amorphous SiO2 surface model (OH coverage = 4.1 nm⁻²), band of the antisymmetric Mo-Cl stretch of Cl bonded to Mo (mixed with the skeletal bend at Mo bonded to four Cl and two O; skeletal bend at Si bonded to four O; 2 modes per cell) at the reacting site before the step O-H* + O-MoCl4* → (O)2MoCl3* + HCl (earlier: MoCl5 binds at O-H and loses Cl as HCl), simulation cell of 1.5 nm²
functional: r2SCAN+rVV10
remark: one small patch, and a learned potential made the glass; less sure, as it couples to atoms that were held
share of the named motion in the band: 42 %

layered hexagonal (held flat) Al0.67Sc0.33N with Hf on 6.25% of the cation sites and compensating vacancies on 2.08% of the cation sites, stress-free, one quasi-random Al28Sc16Hf3N48 cell
functional: r2SCAN+rVV10
effective coordination number of Al: 4.5
mean bond length of Al: 1.978 Å
effective coordination number of Sc: 4.8
mean bond length of Sc: 2.111 Å
effective coordination number of Hf: 4.7
mean bond length of Hf: 2.094 Å

Al,Ga-codoped polar orthorhombic (Pca2_1) Hf0.5Zr0.5O2 with Al on 6.25% and Ga on 6.25% of the cation sites and compensating vacancies on 3.12% of the O sites, fully relaxed, single Hf14Zr14Al2Ga2O62 SQS
functional: r2SCAN+rVV10
remark: the polar phase is strongly distorted
effective coordination number of Ga: 5.3
mean bond length of Ga: 1.965 Å
effective coordination number of O: 3.2
mean bond length of O: 2.092 Å

bare W(110), NH3 adsorbed on a full inhibitor layer of aniline (bound by aniline → C6H6N* + ½ H2; 2.0 per nm²), 1.48 nm² cell
functional: r2SCAN+rVV10
remark: this method missed its lab check on layers' densities and losses; the reference surface relaxed to a lower form
molecular adsorption energy (negative if bound): -0.77 eV

Y–Rh pair (neutral atoms, isolated), most stable electronic state found, E = 0 for the dissociated atoms
functional: scalar-relativistic r2SCAN
remark: not checked against measurements
interaction energy (0.3 Å apart): 10483.7 eV
interaction energy (0.35 Å apart): 7124.9 eV
interaction energy (0.4 Å apart): 5056.0 eV
interaction energy (0.45 Å apart): 3548.1 eV
interaction energy (0.5 Å apart): 2555.3 eV
interaction energy (0.6 Å apart): 1438.0 eV

wurtzite GaN (P63mc), In on Ga's site next to a vacancy of N, charge +1, atom: In with 3 N at 2.15 to 2.16 Å, part of the defect
functional: PBEsol ΔSCF on r2SCAN geometries
remark: such values missed their lab check, which had only other elements
core-level In 3d binding-energy shift (relative to In on Ga's site at charge 0): 0.51 eV

sinoite (disilicon dinitride oxide), N(O)-N(O), q = 0
functional: r²SCAN
Bader charge of N (one atom 0.2 Å from the defect's centre): -1.52 e
Bader charge of N (one atom 1.4 Å from the defect's centre): -1.55 e
Bader charge of Si (mean over 2 atoms 1.8 Å from the defect's centre): 3.08 e
Bader charge of N (mean over 2 atoms 2.5 Å from the defect's centre): -2.31 e
Bader charge of Si (mean over 2 atoms 2.6 Å from the defect's centre): 3.07 e
Bader charge of N (mean over 2 atoms 2.8 Å from the defect's centre): -2.31 e

Al(CH3)Cl on the (111) surface of rhodium
functional: rev-vdW-DF2
remark: this method missed its lab check; some starts fell apart, so it may be short-lived
formation energy (against Al(s), CH4(g), HCl(g) and H2(g)): -2.47 eV

alpha-quartz GeO2 (P3121), Na on Ge's site
functional: HSE
remark: this charge state isn't settled
distance from the Na atom to its nearest neighbour, O (charge -3): 2.19 Å
displacement of the Na atom from the lattice site (charge -3): 0.27 Å

bare AlN(10-10), Si atom (in C3H9Si; bonded to 3 C, and to N of the surface) of reacted SiMe4 (split into C3H9Si (on Al and N) and CH3 (on Al)), coverage 1.08 per nm²
functional: HSE06 ΔSCF on r2SCAN+rVV10 geometries
remark: its lab check passed, but had no case like this; other products may be lower
core-level Si 2p3/2 binding energy (from the vacuum level of the adsorbate-free surface, calibrated to one measured line): 105.84 eV

m-hafnium oxide, V(O), O site with 4 Hf ligands, mean bond length 2.20 Å, net spin moment 1 μB when the charge is -1 and 2 μB when it is -2
functional: DD-r2SCAN + one-dimensional multiphonon theory with HSE06 coupling
remark: the spin is unsure; from an extrapolated curve; such values missed their lab check badly, and real capture can be far faster
direct multiphonon capture cross-section at 300 K (electron capture at charge -1): 4.8e-16 cm²

a free-standing (101) film of 12 cation layers cut from polar orthorhombic (Pca21) Hf0.5Zr0.5O2, polar axis c, Hf and Zr in alternate planes, 1×2 cell, with 1 × (O²⁻ added on the positive face and O²⁻ taken off on the negative face) per 74 Å² cell
functional: one-shot HSE06 on r2SCAN+rVV10 orbitals and geometries
remark: not checked against measurements; the k-mesh can miss a band edge
electron affinity (from the bulk band edge, polarization's positive face): 2.22 eV
electron affinity (from the bulk band edge, polarization's negative face): 1.27 eV

a-Ga-Zn-O (Ga:Zn = 2:1) containing an O_i defect, charge 0, as a peroxide ion, with O bonded to Ga at 1.90 Å, Zn at 2.15 Å, Zn at 2.31 Å, and O bonded to Zn at 2.01 Å, Zn at 2.04 Å
functional: r²SCAN
remark: a learned potential made the glass
O-O bond length: 1.516 Å
highest harmonic wavenumber of the defect's atoms, with the host held: 815 cm-1
mean Bader charge of that O: -0.72 e

a 4-atom W cluster on fluorinated α-Al2O3(0001), with 15.3 bridging F per nm², lowest form found, unreacted with the surface
functional: r2SCAN+rVV10
remark: this method missed its lab check
binding energy per atom against isolated adatoms (positive if bound): 3.31 eV
energy to detach one atom as an isolated adatom: 5.14 eV
energy per atom relative to the bulk metal: 4.87 eV
binding energy per atom against free atoms (positive if bound): 3.48 eV
energy to split into adsorbed clusters of 2 and 2 atoms: 5.72 eV

a-In-Ga-O (In:Ga = 1:2) containing an O_i defect, site with a peroxide configuration at q = 0, O–Ga = 1.93 Å and O–In = 2.58 Å on one O, O–In = 2.09 and 2.22 Å on the other
functional: HSE06 (relaxed in HSE06)
remark: a learned potential made the glass; not checked against measurements, and a related check on crystals missed; the RPA puts such levels lower in energy; one site in one model
transition level below conduction band (0/-2): 1.05 eV

dissociation of adsorbed CHCC to adsorbed CHC and C on the Si termination of PtSi(011) (cell with b < a < c)
functional: rev-vdW-DF2
remark: not checked against measurements
reaction energy (each species adsorbed separately): 1.38 eV

β-Si3N4(0001) with 6.0 NH2 and 6.0 NH per nm², surface N atom (bonded to 3 H and Si; donating an H bond to N, donating an H bond to O; level with the adsorbate-free surface's top heavy atom) beside reacted hexafluoroacetylacetone (enol) (split into C5HF6O2 (with no bond to the surface) and H (on N)), coverage 0.67 per nm²
functional: r2SCAN+rVV10
remark: other products may be lower
shortest bond length N-H: 1.02 Å
longest bond length N-H: 1.05 Å
bond length N-Si: 1.82 Å
hydrogen-bond length from H to its acceptor (donated to N): 1.92 Å
hydrogen-bond length from H to its acceptor (donated to O): 1.66 Å

CCHCHC adsorbed on the N/Ti-terminated TiN(100) surface
functional: optB88-vdW//rev-vdW-DF2
remark: the same calculation in rev-vdW-DF2 missed its lab check
formation energy (against CH4(g) and H2(g)): 6.93 eV

Si(001)-2×1 with all other surface sites capped by H, band of the umbrella of CH3 bonded to Ge (one mode per cell) at the reacting site after the step SiH3CH3(g) → SiH3* + CH3* (at the two atoms of one dimer (bare Ge and bare Ge)), simulation cell of 2.4 nm²
functional: GGA-PBEsol
remark: not checked against measurements; the product may have lower forms; rough, from few k-points
infrared intensity (per cell, summed over both in-plane directions): 3.2 km/mol

elementary step *Zn(C2H5) + *IrCl3 → *Zn(C2H5)Cl + *IrCl2 on the Ir(111) surface
functional: RPBE//rev-vdW-DF2
activation barrier from the separately adsorbed reactants: 1.01 eV

amorphous In-Ga oxide (In:Ga = 1:1), Ga atom (with a share of the trapped electrons; neighbours O at 1.87, 1.88 and 2.03 Å; nearest metal In at 2.68 Å; 3.89 Å from the defect) at interstitial H (charge -1; as a hydroxyl; nearest metals Ga at 2.4 Å, Ga at 2.5 Å, Ga at 2.5 Å, Ga at 2.8 Å and In at 2.9 Å)
functional: LAK ΔSCF on r2SCAN geometries
remark: not checked against measurements; a learned potential made the glass; it may ionize in a larger cell; metals trap two of the electrons, and in HSE06 such forms are almost never as stable as charge +1; includes a lasting rearrangement of the glass; without the cell's charged background, about 0.2 eV higher per unit of positive charge
core-level Ga 2p binding-energy shift (relative to its element's mean in the defect-free film): -1.29 eV

clean Ru(0001), surface Ru atom (bonded to H and 9 Ru, and to 2 C of the adsorbate; 0.1 Å above the adsorbate-free surface's top heavy atom) beside intact adsorbed 3-hexyne, 0.99 nm⁻² coverage
functional: r2SCAN on r2SCAN+rVV10 geometries
Bader charge of Ru (ground state): 0.11 e
Bader charge of Ru (with the core hole, counting its charge): -0.17 e

amorphous multicomponent oxide with In, Ga and Zn cations in a mole ratio of 3:1:2, In atom (bonded to 5 O and 1 H; to 5 O without the defect; 1.90 Å from the defect) at interstitial H (charge -1; as H on metal; nearest metals Zn at 1.8 Å, In at 1.9 Å, In at 2.8 Å, Zn at 3.1 Å and Ga at 3.3 Å)
functional: HSE06 on r2SCAN geometries
remark: such values missed their lab check, which had only other elements; a learned potential made the glass; usually not the lowest form at this charge
quadrupole coupling C_Q of ¹¹⁵In: 265 MHz

gaseous TaCl2I, name: dichloroiodotantalum
functional: ωB97X-D3(BJ)
remark: a ground state's spin is unsure
Ta-Cl distance (center to ligand): 2.272 Å
Ta-I distance: 2.616 Å
Cl-Ta-Cl angle: 131 degrees
Cl-Ta-I angle: 115 degrees